Computed values

| formula | case | functional | remark | result |
|---|---|---|---|---|
| reaction Ru(Me-amd)2(CO)2(g) + 7/2 CH3OH(g) → Ru(s) + 11/2 CO(g) + 2 N2(g) + 8 CH4(g) | Me-amd: N,N'-dimethylacetamidinate | r2SCAN+rVV10//rev-vdW-DF2 | this method missed its lab check, putting depositions too far uphill | ΔE_rxn (electronic) 1.47 eV; Gibbs free energy of reaction at 200 °C and 1 bar partial pressure of each gas -6.74 eV; Gibbs free energy of reaction at 300 °C and 1 bar partial pressure of each gas -8.23 eV; Gibbs free energy of reaction at 400 °C and 1 bar partial pressure of each gas -9.70 eV |
| glassy InGaZnO4 | Zn atom (bonded to 4 O; 3.52 Å from the defect) at an O vacancy holding one H (charge +1; as H on metal; the missing O was bonded to 1 In, 1 Ga and 1 Zn; nearest metals Ga at 2.0 Å, Zn at 2.0 Å, In at 2.5 Å, Zn at 3.2 Å and In at 3.4 Å) | r2SCAN meta-GGA | not checked against measurements; a learned potential made the glass; without the cell's charged background, about 0.2 eV higher per unit of positive charge; with the core hole its sign may differ | Zn 1s BE shift (initial state only) vs. mean Zn BE of the defect-free film -0.46 eV; Zn 1s BE shift (initial state only, same atom, defective minus pristine) -0.54 eV |
| pristine W(110) | reaction Mo(C6H6)2 → C12H11Mo* + H* (by C-H scission), 1.13 nm² cell, gas at 10 Pa | transition-state theory on optB88-vdW//r2SCAN+rVV10 | r2SCAN+rVV10 missed its lab check on sticking probabilities; crowded by its periodic images; the adsorbed molecule has a nearly broken bond | Arrhenius activation energy referenced to the adsorbed state at 250 °C 1.14 eV; base-10 logarithm of the unimolecular rate constant from the adsorbed state in s⁻¹ at 250 °C 3.8 |
| α-quartz SiO2 | complex of B substituting for Si and Sn substituting for Si, charge 0, spin 1/2, about C1 symmetry, nucleus: Si with 4 O at 1.60 to 1.62 Å, 3.44 Å from the atom with the most spin | HSE06 hybrid DFT | the isotropic part lacks core polarization | Fermi-contact hyperfine coupling a for silicon-29 1.05 MHz; ²⁹Si dipolar hyperfine coupling T (A∥ = a_iso + 2T) -0.29 MHz |
| Si | complex of a single vacancy and interstitial O, charge +1, spin 1/2, about C2v symmetry, nucleus: Si with 4 Si at 2.35 to 2.37 Å, 3.63 Å from the atom with the most spin, mean of 4 alike | HSE06 hybrid DFT | the isotropic part lacks core polarization | ²⁹Si A-tensor principal component of least magnitude -16.0 MHz; median-magnitude eigenvalue of A(²⁹Si) -16.8 MHz; largest-magnitude principal value of the ²⁹Si hyperfine tensor -21.4 MHz |
| hydroxylated m-HfO2(-111) slab with 2.3 singly coordinated and 2.3 bridge-bonded OH groups per nm² of surface | surface O atom (bonded to 2 Hf, and to Hf of the adsorbate; 0.6 Å below the adsorbate-free surface's top heavy atom; one of 2 alike) beside the adsorbed product of the step O-H* + (O)2Hf(C5H5)(NMe2)* → (O)3Hf(C5H5)* + HNMe2 (earlier: HfCp(NMe2)3 binds at O-H and loses NMe2 as HNMe2, then the grafted group loses NMe2 as HNMe2 to another O-H), coverage 0.76 per nm² | PBEsol ΔSCF on r2SCAN+rVV10 geometries | its lab check passed, but had no case like this; the product may have lower forms | O 1s XPS binding energy referred to the vacuum level of the surface before adsorption and calibrated to a single measured peak 535.77 eV; O 1s chemical shift referenced to the substrate's own O 1s line 0.43 eV |
| gas-phase dissociation (CH2SiH2)3 → C3H11Si3 (SMILES [CH]1[SiH2]C[SiH2]C[SiH2]1) + H | parent molecule: 1,3,5-trisilacyclohexane | PBE0-D3(BJ)//ωB97X-D3(BJ) | not checked against measurements | energy required to break the bond at T = 0 K 4.06 eV |
| Al(CH3)3 + HCl → Al(CH3)2Cl + CH4 protolysis transition state in the gas phase | singlet path | ωB97X-D3(BJ) | - | length of the Al-C bond being cleaved 2.04 Å; Al-C Mayer bond order (breaking bond) 0.83; length of the H-Cl bond being cleaved 1.40 Å; H-Cl Mayer bond order (breaking bond) 0.68; Al-Cl distance (forming bond) 2.51 Å; Mayer bond order between the bond-forming Al and Cl atoms 0.41 |
| reaction IrCp(CO)* → Ir(CO)* + (Cp)* on Si-terminated IrSi(011) (axes b < a < c) | - | r2SCAN+rVV10//rev-vdW-DF2 | this method puts whole depositions too far uphill | reaction energy E_rxn, non-interacting separate adsorbates -0.15 eV |
| amorphous In-Zn oxide (In:Zn = 1:2) | In atom (neighbours O at 2.08, 2.08, 2.13, 2.13 and 2.18 Å; nearest metal Zn at 2.98 Å; 3.24 Å from the defect) at interstitial H (charge 0; as H on metal; nearest metals Zn at 1.8 Å, Zn at 1.8 Å, Zn at 1.9 Å, Zn at 2.8 Å and In at 3.2 Å) | LAK on r2SCAN geometries | a learned potential made the glass; this form is never the stable one in HSE06 | Ns↑ − Ns↓ in the atom's PAW sphere -0.001 electrons; spin-up minus spin-down p occupancy of the atom's PAW sphere -0.002 electrons; d spin density integrated over the atom's PAW sphere 0.001 electrons |
| In-Ga-Zn oxide (amorphous, 2:3:1 metal atomic ratio) | In atom (bonded to 5 O; 3.29 Å from the defect) at an O vacancy (charge +2; the missing O was bonded to 1 In, 1 Ga and 1 Zn; nearest metals In at 2.8 Å, Zn at 2.9 Å, Ga at 3.1 Å, In at 3.3 Å and Ga at 3.5 Å) | r2SCAN meta-GGA | not checked against measurements; a learned potential made the glass; includes a lasting rearrangement of the glass; without the cell's charged background, about 0.2 eV higher per unit of positive charge; with the core hole its sign may differ | In 1s BE shift (initial state only) vs. mean In BE of the defect-free film 0.26 eV; In 1s BE shift (initial state only, same atom, defective minus pristine) 0.33 eV |
| atomic Si on the stepped Ir(211) surface | 1.4 Si atoms/nm², most stable site | rev-vdW-DF2 | this method missed its lab check on pure metals | adsorption energy (Si taken from solid Si, negative if exothermic) -2.23 eV |